{"compound": "(110)-oriented BaAu2 surface", "space_group": "I41/amd, no. 141", "system": "7.8 Å slab", "method": "PBEsol", "specific surface energy [J/m²]": 0.6}
{"compound": "(110)-oriented Sc2RuCo surface", "space_group": "P4/mmm, no. 123", "system": "6.6 Å slab", "method": "HSE06", "remark": "doubtful: it includes the strain energy of another functional's geometry", "specific surface energy [J/m²]": 2.3}
{"compound": "YSc2Al", "space_group": "P4mm", "system": "(110) surface, 9.4 Å film", "method": "PET-OMat-S (machine-learned potential)", "specific surface energy [J/m²]": 1.0}
{"compound": "(100)-oriented RuFeSi surface", "space_group": "Cmcm, no. 63", "system": "7.6 Å slab", "method": "PBEsol", "specific surface energy [J/m²]": 2.7}
{"compound": "YScInN3", "space_group": "P4/nmm", "system": "(100) surface, 9.9 Å film", "method": "PET-OMAD-S+D3(BJ) (machine-learned potential)", "specific surface energy [J/m²]": 2.6}
{"compound": "(100)-oriented Ga4AlSb5 surface", "space_group": "I-4, no. 82", "system": "14.5 Å slab", "method": "HSE06", "remark": "doubtful: it includes the strain energy of another functional's geometry", "specific surface energy [J/m²]": 0.8}
{"compound": "(100)-oriented ThOsSi3 surface", "space_group": "I4mm, no. 107", "system": "8.4 Å slab", "method": "r2SCAN", "specific surface energy [J/m²]": 1.6}
{"compound": "(100)-oriented Ti2Se surface", "space_group": "C2/m, no. 12", "system": "6.9 Å slab", "method": "HSE06", "remark": "doubtful: it includes the strain energy of another functional's geometry", "specific surface energy [J/m²]": 1.1}
{"compound": "(11-20)-oriented Ba4CaTe5 surface", "space_group": "R-3m, no. 166", "system": "4.8 Å slab", "method": "HSE06", "specific surface energy [J/m²]": 0.4}
{"compound": "(11-20)-oriented BaSbAsO6 surface", "space_group": "P312, no. 149", "system": "7.7 Å slab", "method": "MACE-MPA-0 (machine-learned potential)", "specific surface energy [J/m²]": 0.8}
{"compound": "(100)-oriented GaTaO4 surface", "space_group": "C2/m, no. 12", "system": "12.0 Å slab", "method": "PBEsol", "specific surface energy [J/m²]": 1.9}
{"compound": "(001)-oriented NaAlSe2 surface", "space_group": "C2/m, no. 12", "system": "5.6 Å slab", "method": "TM", "remark": "doubtful: it includes the strain energy of another functional's geometry", "specific surface energy [J/m²]": 0.5}
{"compound": "(100)-oriented Sr2AlGeAs surface", "space_group": "P21/m, no. 11", "system": "14.6 Å slab", "method": "PBEsol", "specific surface energy [J/m²]": 0.4}
{"compound": "(100)-oriented SrMg2Ag4 surface", "space_group": "I4/mmm, no. 139", "system": "3.6 Å slab", "method": "r2SCAN", "specific surface energy [J/m²]": 1.0}
{"compound": "Nb3Au2", "space_group": "I4/mmm", "system": "(110) surface, 9.5 Å film", "method": "HISS", "remark": "doubtful: it includes the strain energy of another functional's geometry", "specific surface energy [J/m²]": 2.0}
{"compound": "(001)-oriented TbNiAl2 surface", "space_group": "Cmcm, no. 63", "system": "3.4 Å slab", "method": "PET-OMat-S (machine-learned potential)", "specific surface energy [J/m²]": 1.6}